DFT results

mBJ predicts that zinc-blende aluminum antimonide (strained +1.8% in shear between [001] and [110]) has a calculated minimum direct band gap of 2.128 eV. In experiments on unstrained AlSb (F-43m), the smallest direct gap is 2.15 eV.